Simulation summary

Q: What does HISS give for a Si DB (back bonds: 2 Si, 1 O) + Br near the HfO₂/Si(001) interface (0.5 Å deep in Si, interface 1, top HfO₂/Si(001) interface) (remark: one site in one model; the site was built around H, so may be tight; a lower structure may be missing; the passivant also bonds to other atoms; not checked against measurements)?
A: The energy of passivation with Br₂ molecules as the source or sink of atoms (EF midway between the Si VBM and CBM, negative if exothermic) is -1.93 eV and the passivation energy with HBr, releasing 1/2 H₂ (negative if exothermic, Fermi level at Si midgap) is -1.36 eV.

Task: estimate the HISS result for a germanium dangling bond back-bonded to three O atoms with an Br atom added, near the interface of GeO₂ on germanium(001) (3.6 Å deep in a-GeO₂, measured from interface 2) (remark: one site in one model; a nearby site is lower; a lower state of another sort isn't counted; the site was built around H, so may be tight; a lower structure may be missing; not checked against measurements).
Answer: energy of passivation with Br₂ molecules as the source or sink of atoms (EF midway between the Ge VBM and CBM, negative if exothermic) -1.72 eV and passivation energy with HBr, releasing 1/2 H₂ (negative if exothermic, Fermi level at Ge midgap) -1.16 eV

Task: estimate the HSE06 hybrid DFT result for the Si dangling bond backed by N_2O, with added Br, in the interface region of Si₄O₅N₂ on a Si(001) substrate (4.1 Å deep in a-Si₄O₅N₂, measured from interface 1) (remark: one site in one model; the site was built around H, so may be tight; a lower structure may be missing; not checked against measurements).
Answer: energy of passivation with Br₂ molecules as the source or sink of atoms (EF midway between the Si VBM and CBM, negative if exothermic) -0.17 eV and passivation energy with HBr, releasing 1/2 H₂ (negative if exothermic, Fermi level at Si midgap) 0.37 eV